Simulation summary

formula  functional  shortest distance across [Å]  interface dipole [eV]
C2/c CaAl4O7(100) with a Fd-3m LaMg2(111) overlayer  r2SCAN+rVV10  2.14  1.36
F-43m CdSe(110) with a P-6m2 ZrTe(10-11) overlayer  r2SCAN+rVV10  2.64  -1.43
Fm-3m CaF2(111) with a Pnma Co2Si(100) overlayer  r2SCAN+rVV10  1.97  0.75
Fd-3m Si(100) with a Pnma IrSi(011) overlayer  r2SCAN+rVV10  2.31  0.01